First-principles data

According to r2SCAN+rVV10, a single zinc adatom at an A-type step, with its square microfacet, on Ru(0001) (remark: this method missed its lab check on barriers; the program warned about an electronic state; the slab's magnetism may be an artefact) has an interlayer hopping barrier E_a, upper step edge → lower terrace of 0.231 eV. At the DFT-PBEsol level, a single Au adatom at a close-packed step of V(110) (remark: the same calculation in r2SCAN+rVV10 missed its lab check on barriers; a lower route may have been missed) shows an interlayer hopping barrier E_a, upper step edge → lower terrace of 0.642 eV and an activation energy for step descent via the exchange mechanism, starting at the upper edge of 0.436 eV.